According to HSE06, Rh on Ti's site in rutile TiO2 (P42/mnm) (charge +1, spin 1, about Cs symmetry, nucleus: O with 2 Ti at 1.95 to 1.96 Å and 1 Rh at 1.99 Å, 1.99 Å from the atom with the most spin) has a ¹⁷O principal hyperfine coupling constant (smallest in magnitude) of 0.59 MHz, a ¹⁷O HFC principal value A_ii (second largest in magnitude) of -5.52 MHz, a ¹⁷O principal hyperfine coupling constant (largest in magnitude) of 6.38 MHz and a core-polarization contribution to the ¹⁷O isotropic hyperfine coupling constant of 3.78 MHz.
At the HSE06 level, a Ti–vacancy defect pair (TiMg–VO) in MgO (charge +1, spin 1/2, about C2v symmetry, nucleus: O with 6 Mg at 2.09 to 2.11 Å, 4.67 Å from the atom with the most spin, mean of 2 alike) shows a ¹⁷O principal hyperfine coupling constant (smallest in magnitude) of 2.13 MHz, a ¹⁷O HFC principal value A_ii (second largest in magnitude) of 2.20 MHz, a ¹⁷O principal hyperfine coupling constant (largest in magnitude) of 2.77 MHz and a core-polarization contribution to the ¹⁷O isotropic hyperfine coupling constant of -0.19 MHz.
At the HSE06 level, a La–H defect pair (La_Hf–H_i) in ferroelectric orthorhombic HfO2 (charge -1, spin 1/2, about C1 symmetry, nucleus: O with 1 H at 1.61 Å, 2 Hf at 2.03 to 2.09 Å and 1 La at 2.26 Å, 1.61 Å from the atom with the most spin) (remark: this charge is never the stable one; the electron may be partly the host's own) shows a ¹⁷O principal hyperfine coupling constant (smallest in magnitude) of -54.9 MHz, a ¹⁷O HFC principal value A_ii (second largest in magnitude) of -55.0 MHz, a ¹⁷O principal hyperfine coupling constant (largest in magnitude) of -181 MHz and a core-polarization contribution to the ¹⁷O isotropic hyperfine coupling constant of 35.1 MHz.
According to HSE06, a Pt substitutional on Zr (PtZr) in monoclinic ZrO2 (P21/c) (charge -3, spin 1/2, about C1 symmetry, nucleus: O with 3 Zr at 2.10 to 2.19 Å and 1 Pt at 2.33 Å, 2.33 Å from the atom with the most spin) (remark: this charge is never the stable one) has a ¹⁷O principal hyperfine coupling constant (smallest in magnitude) of -62.6 MHz, a ¹⁷O HFC principal value A_ii (second largest in magnitude) of -63.1 MHz, a ¹⁷O principal hyperfine coupling constant (largest in magnitude) of -134 MHz and a core-polarization contribution to the ¹⁷O isotropic hyperfine coupling constant of 19.4 MHz.
At the HSE06 level, a Cd substitutional on In (CdIn) in bixbyite In2O3 (charge +1, spin 1, on the In site with 6 O at a mean 2.19 Å, about C2 symmetry, nucleus: O with 1 Cd at 2.15 Å and 3 In at 2.18 to 2.21 Å, 2.84 Å from the atom with the most spin, mean of 2 alike) (remark: a lower, rearranged state exists) shows a ¹⁷O principal hyperfine coupling constant (smallest in magnitude) of 1.61 MHz, a ¹⁷O HFC principal value A_ii (second largest in magnitude) of 2.23 MHz, a ¹⁷O principal hyperfine coupling constant (largest in magnitude) of -24.1 MHz and a core-polarization contribution to the ¹⁷O isotropic hyperfine coupling constant of 7.76 MHz.
At the HSE06 level, a N–Cu defect pair (N_O–Cu_i) in sapphire (Al2O3) (charge -1, spin 1/2, about C1 symmetry, nucleus: O with 4 Al at 1.85 to 2.00 Å, 1.9 Å from the atom with the most spin) (remark: this charge is never the stable one) shows a ¹⁷O principal hyperfine coupling constant (smallest in magnitude) of -31.0 MHz, a ¹⁷O HFC principal value A_ii (second largest in magnitude) of -31.1 MHz, a ¹⁷O principal hyperfine coupling constant (largest in magnitude) of -38.2 MHz and a core-polarization contribution to the ¹⁷O isotropic hyperfine coupling constant of 1.09 MHz.
At the HSE06 level, F on O's site next to N on O's site in HfSiO4 (I41/amd) (charge -1, spin 1/2, about Cs symmetry, nucleus: O with 1 Si at 1.65 Å and 2 Hf at 2.08 to 2.25 Å, 1.65 Å from the atom with the most spin, mean of 2 alike) (remark: this charge is never the stable one) shows a ¹⁷O principal hyperfine coupling constant (smallest in magnitude) of -26.4 MHz, a ¹⁷O HFC principal value A_ii (second largest in magnitude) of -26.7 MHz, a ¹⁷O principal hyperfine coupling constant (largest in magnitude) of -47.6 MHz and a core-polarization contribution to the ¹⁷O isotropic hyperfine coupling constant of 5.04 MHz.
At the HSE06 level, a Cd substitutional on Ga (CdGa) in beta-Ga2O3 (C2/m) (charge 0, spin 1/2, on the Ga site with 6 O at a mean 2.00 Å, about C1 symmetry, nucleus: O with 2 Ga at 1.80 to 1.81 Å and 1 Cd at 2.11 Å, 3.19 Å from the atom with the most spin) shows a ¹⁷O principal hyperfine coupling constant (smallest in magnitude) of -2.34 MHz, a ¹⁷O HFC principal value A_ii (second largest in magnitude) of -2.53 MHz, a ¹⁷O principal hyperfine coupling constant (largest in magnitude) of -27.1 MHz and a core-polarization contribution to the ¹⁷O isotropic hyperfine coupling constant of 6.65 MHz.